DFT results

compound	case	theory	remark	calculated VBM–CBM gap (counting any defect levels) [eV]
tetragonal P42/nmc Hf0.5Zr0.5O2 with Y substituting 12.5% of the cation sites and charge-compensating vacancies on 3.12% of the O sites	zero external stress, random alloy modelled by one Hf14Zr14Y4O62 SQS	HSE06 on r2SCAN+rVV10 geometries	not checked against measurements	5.66